DFT results

clean GaN(10-10), strained by +1.5% in its plane, reaction NH3(g) → NH2* + H* (dissociative adsorption; NH2 goes to the Ga atom and H to the N atom) at two bonded surface atoms (bare Ga and bare N), 1.35 nm² cell; r2SCAN+rVV10 (remark: not checked against measurements); binding energy before reaction (negative if bound): -1.62 eV; E(product) − E(separated reactants): -1.96 eV
am-Al$_2$O$_3$ with 7.2 F per nm² of surface, ligand transfer F* + Zn(CH3)2 → CH3* + ZnF(CH3), which hands CH3 to a top Al atom (originally bonded to 2 O and 2 F), surface area of 1.11 nm² per cell; rev-vdW-DF2//r2SCAN+rVV10 (remark: not checked against measurements; one patch of a glass that a learned potential made; the surface is metastable, as it has a lower form); initial-state adsorption energy E$_{ads}$ (negative values indicate binding): -0.44 eV; reaction energy at infinite separation of both reactants and products: 0.66 eV; reaction energy from the separated reactants to the adsorbed products, before desorption: -0.76 eV; energy to desorb the gaseous product: 1.42 eV
otherwise H-terminated Ge(001)-(2×1), reaction Al(CH3)3(g) → Al(CH3)2* + CH3* (dissociative adsorption) at the two atoms of one dimer (bare Ge and bare Ge), A = 2.56 nm² per surface cell; RPBE//r2SCAN+rVV10 (remark: not checked against measurements); binding energy before reaction (negative if bound): 0.08 eV; E(product) − E(separated reactants): -0.94 eV
α-cristobalite SiO$_2$(101) at a hydroxyl coverage of 4.9 nm⁻² (one OH per silanol Si), reaction O-P(NMe2)2* + H2O → O-P(NMe2)(OH)* + HNMe2 (co-reactant's ligand exchange; following O-H* + P(NMe2)3 → O-P(NMe2)2* + HNMe2; the grafted P is bonded to one O of the surface), in-plane supercell area of 1.63 nm²; r2SCAN+rVV10 (remark: not checked against measurements); initial-state adsorption energy ΔE$_{ads}$ (negative if energetically favourable): -0.81 eV; energy of reaction ΔE$_r$ (reactants and products both separated): -0.05 eV; reaction energy from isolated reactants to adsorbed products (before desorption): -0.85 eV; energy of desorption of the volatile reaction product: 0.80 eV
LiF surface with (100) orientation, ligand transfer F* + SiBr4 → Br* + SiFBr3, which hands Br to a top Li atom (originally bonded to 5 F), surface area of 1.18 nm² per cell; r2SCAN+rVV10 (remark: not checked against measurements); initial-state adsorption energy E$_{ads}$ (negative values indicate binding): -0.45 eV; reaction energy at infinite separation of both reactants and products: -0.22 eV; reaction energy from the separated reactants to the adsorbed products, before desorption: -0.73 eV; energy to desorb the gaseous product: 0.51 eV
hydroxylated wurtzite ZnO(10-10), with 3.0 terminal OH, 3.0 bridging OH and 3.0 H2O per nm², reaction O-H* + ZrCp(NMe2)3 → O-Zr(C5H5)(NMe2)2* + HNMe2 (first ligand exchange), 1.34 nm² cell; RPBE//r2SCAN+rVV10 (remark: not checked against measurements); binding energy before reaction (negative if bound): 0.65 eV; E$_{rxn}$ (separated products vs. separated reactants): -0.28 eV; reaction energy from separated reactants to adsorbed products, before desorption: 0.85 eV; desorption energy of the volatile product: -1.12 eV
hydroxylated cubic bixbyite In$_2$O$_3$(111) with 3.4 bridging OH groups per nm², reaction O-InMe(dmp)* + H2O → O-In(OH)(dmp)* + CH4 (co-reactant's ligand exchange; following O-H* + InMe2(dmp) → O-InMe(dmp)* + CH4; the grafted In is bonded to one O and one OH of the surface; dmp = 3-dimethylaminopropyl), A = 1.78 nm² per surface cell; ωB97M-V//r2SCAN+rVV10 (remark: not checked against measurements); binding energy before reaction (negative if bound): -1.08 eV; E$_{rxn}$ (separated products vs. separated reactants): -0.64 eV; reaction energy from separated reactants to separated products, best site found: -0.87 eV; reaction energy from separated reactants to adsorbed products, before desorption: -0.90 eV; desorption energy of the volatile product: 0.25 eV
hydroxylated hexagonal La2O3(0001), with 10.0 OH per nm², reaction O-H* + TiCl4 → O-TiCl3* + HCl (first ligand exchange), 1.20 nm² cell; rev-vdW-DF2//r2SCAN+rVV10 (remark: not checked against measurements; other bonds change too); binding energy before reaction (negative if bound): -3.09 eV
otherwise Cl-covered Si(001)-2×1, reaction Ga(CH3)3(g) → Ga(CH3)2* + CH3* (dissociative adsorption) at the two atoms of one dimer (bare Si and bare Si), 2.36 nm² cell; rev-vdW-DF2//r2SCAN+rVV10 (remark: not checked against measurements); initial-state adsorption energy ΔE$_{ads}$ (negative if energetically favourable): -1.20 eV; E(product) − E(separated reactants): -2.93 eV
amorphous Si$_3$N$_4$ slab bearing 4.3 NH$_2$ and 4.3 NH per square nanometer of surface, etch step (*N)3SiF + HCl(g) → (*N)2SiClF + *NH (HCl breaking the Si-N back bond), site: Si, initial bonds: F 1.60 Å, N 1.73 Å, N 1.76 Å, N 1.78 Å, bond broken: 1.73 Å, cell area: 1.16 nm²; RPBE//r2SCAN+rVV10 (remark: not checked against measurements; a proton is already shared or passed in the adsorbed state; one patch of a glass that a learned potential made; one site of one small amorphous model; the surface is metastable, as it has a lower form); binding energy of the reactant to the surface (negative if bound): -0.44 eV
zinc-blende ZnS(110), with one H2S for each top Zn, a third of them split into SH and H, reaction S-H* + Ti(NMe2)4 → S-Ti(NMe2)3* + HNMe2 (first ligand exchange), 1.22 nm² cell; rev-vdW-DF2//r2SCAN+rVV10 (remark: not checked against measurements; the reference surface relaxed to a lower form); binding energy before reaction (negative if bound): -0.59 eV; E$_{rxn}$ (separated products vs. separated reactants): -0.99 eV; reaction energy from separated reactants to adsorbed products, before desorption: -1.69 eV; desorption energy of the volatile product: 0.70 eV
unpassivated 4H-SiC(11$\bar{2}$0), etch step Cl2(g) → 2 Cl (each on 1 Si) (Cl2 breaking its Cl-Cl bond), surface area of 1.07 nm² per cell; HSE06-D3(BJ)//r2SCAN+rVV10 (remark: not checked against measurements); initial-state adsorption energy E$_{ads}$ (negative values indicate binding): -0.60 eV
β-ZrF4(100) with one added ZrF4 unit, ligand transfer F* + Si(CH3)3(NMe2) → NMe2* + SiF(CH3)3, which hands NMe2 to the added Zr atom (originally bonded to 6 F), 1.54 nm² cell; ωB97M-V//r2SCAN+rVV10 (remark: not checked against measurements); initial-state adsorption energy E$_{ads}$ (negative values indicate binding): -1.44 eV; reaction energy at infinite separation of both reactants and products: -0.08 eV; reaction energy from the separated reactants to the adsorbed products, before desorption: -1.09 eV; energy to desorb the gaseous product: 1.02 eV; reaction energy ΔE = E(separated products) − E(separated reactants), lowest-energy surface structure found: -0.27 eV
clean GaAs(111)B(2×2) slab, reaction Ga(C2H5)3(g) → Ga(C2H5)2* + C2H5* (dissociative adsorption) at two atoms of one trimer (bare As and bare As), A = 1.66 nm² per surface cell; ωB97M-V//r2SCAN+rVV10 (remark: not checked against measurements); binding energy before reaction (negative if bound): -0.84 eV; product energy referenced to the separated reactants, at the energetically preferred site found: -1.40 eV
clean AlN(0001)-(2×2) surface with Al adatoms, reaction AlCl3(g) → AlCl2* + Cl* (dissociative adsorption; AlCl2 goes to the Al adatom and Cl to the Al rest atom) at an adatom and the nearest rest atom (bare Al and bare Al), A = 1.00 nm² per surface cell; RPBE//r2SCAN+rVV10 (remark: not checked against measurements); binding energy before reaction (negative if bound): -2.23 eV
Si0.5Ge0.5(100)-(2×1), with one Cl on each dimer atom, etch step (*Ge)2GeCl2 + HCl(g) → (*Ge)GeCl3 + *GeH (HCl breaking the Ge-Ge back bond; once the site has reacted with 1 HCl), at the Ge that starts bonded to Cl at 2.17, Cl at 2.18, Ge at 2.45 and Ge at 2.46 Å, whose 2.46 Å bond breaks, 1.22 nm² cell; rev-vdW-DF2//r2SCAN+rVV10 (remark: not checked against measurements; includes the strain of a crowded layer; one random arrangement of the alloy); binding energy of the reactant to the surface (negative if bound): -0.19 eV; energy change on forming the product from the separated reactants: -0.19 eV
clean InN(10$\bar{1}$0) surface, reaction N2H4(g) → NH2* + NH2* (dissociative adsorption; NH2 goes to the N atom and NH2 to the In atom) at two top atoms that face each other across a trough (bare In and bare N), A = 1.61 nm² per surface cell; HSE06-D3(BJ)//r2SCAN+rVV10 (remark: not checked against measurements); binding energy before reaction (negative if bound): -1.81 eV; E(product) − E(separated reactants): -1.80 eV
clean GaAs(110) surface, reaction PH3(g) → PH2* + H* (dissociative adsorption; PH2 goes to the Ga atom and H to the Bi atom) at two bonded surface atoms (bare Ga and bare Bi), A = 1.35 nm² per surface cell; ωB97M-V//r2SCAN+rVV10 (remark: not checked against measurements); binding energy before reaction (negative if bound): -0.77 eV; E(product) − E(separated reactants): 0.14 eV
clean mixed-dimer GaP(001)-(2×4) surface, reaction Ga(C2H5)3(g) → Ga(C2H5)2* + C2H5* (dissociative adsorption; Ga(C2H5)2 goes to the P atom and C2H5 to the Ga atom) at the two atoms of one dimer (bare Ga and bare P), A = 2.36 nm² per surface cell; RPBE//r2SCAN+rVV10 (remark: not checked against measurements); binding energy before reaction (negative if bound): 0.03 eV; E(product) − E(separated reactants): -0.68 eV
Cu(111) clean surface, reaction MoF6 → MoF5* + F* (dissociative adsorption), A = 0.88 nm² per surface cell; rev-vdW-DF2//r2SCAN+rVV10 (remark: not checked against measurements); binding energy before reaction (negative if bound): -0.82 eV
bare Ta(110), reaction Hf(NMe2)4 → Hf(NMe2)3* + NMe2* (dissociative adsorption), 1.23 nm² cell; r2SCAN+rVV10 (remark: not checked against measurements); binding energy before reaction (negative if bound): -3.52 eV; E(product) − E(separated reactants): -3.16 eV; product energy referenced to the separated reactants, at the energetically preferred site found: -3.77 eV
bare Ag(111) surface, etch step CH3F(g) → CH3 (on 2 Ag) + F (on 3 Ag) (CH3F breaking its C-F bond), surface area of 1.15 nm² per cell; r2SCAN+rVV10 (remark: not checked against measurements); initial-state adsorption energy E$_{ads}$ (negative values indicate binding): -0.26 eV; energy of the product relative to the separated reactants: -0.07 eV
otherwise adsorbate-free AlAs(110) surface, reaction AsH2C(CH3)3(g) + Cl* → AsHC(CH3)3* + HCl(g) (exchange with a surface group; the molecule's H atom bonds to the surface group's Cl atom, and the rest of the molecule stays on the surface) at a surface Al atom, adjacent As-H group, surface supercell of 1.36 nm²; HSE06-D3(BJ)//r2SCAN+rVV10 (remark: not checked against measurements); binding energy before reaction (negative if bound): -1.45 eV; E$_{rxn}$ (separated products vs. separated reactants): 1.08 eV
clean Ge(001)-2x1, reaction SiHCl3(g) → SiCl3* + H* (dissociative adsorption; SiCl3 goes to the Sn atom and H to the Ge atom) at neighbouring atoms of two dimers in one row (bare Ge and bare Sn), A = 2.56 nm² per surface cell; RPBE//r2SCAN+rVV10 (remark: not checked against measurements); binding energy before reaction (negative if bound): 0.28 eV; E(product) − E(separated reactants): -0.22 eV